Simulation summary

Crystal & System & Method & Remark & IR band intensity per simulation cell (electric field along the surface normal) [km/mol] \\
\hline
Ru(0001) (clean) & band of the Ru-C stretch of CH bonded to two C and Ru (mixed with the skeletal bend at CH bonded to two C and Ru; one mode per cell) at the reacting site before the step C5H5* + H* → CpH (earlier: CpH dissociates at a bond to H), computational cell 1.0 nm² in area & rev-vdW-DF2 & not checked against measurements & 0.0 \\
(101)-oriented alpha-cristobalite SiO2 with 4.9 Q3 Si-OH surface sites per nm² & band of the O-H stretch of OH bonded to Si (one mode per cell) at the reacting site before the step O-SiMe3* + SiH(NMe2)3 → O-SiH(NMe2)2* + SiMe3(NMe2) (earlier: SiMe3(NMe2) binds at O-H and loses NMe2 as HNMe2), computational cell 1.6 nm² in area & DFT (PBEsol) & not checked against measurements & 30 \\